{"compound": "Mo₃CrN₄", "space_group": "P-3m1", "system": "-1.6% strain applied along the [1-100] axis", "method": "PBE", "electronic density of states near the Fermi level (within about 0.2 eV) [states/eV per atom]": 0.573}
{"compound": "MgZn₂Te₃", "space_group": "P-4m2", "method": "PBE", "electron effective mass m* [m_e]": 0.12}
{"compound": "Al₄Te₂SeS", "space_group": "P3m1", "method": "PET-OMat-S+D3(BJ) (machine-learned potential)", "bulk modulus B0 [GPa]": 27}
{"compound": "SiGe", "space_group": "P3m1", "system": "+2.4% uniaxial strain along [11-20]", "method": "GFN1-xTB (tight binding)", "V/N [A^3/atom]": 23.3}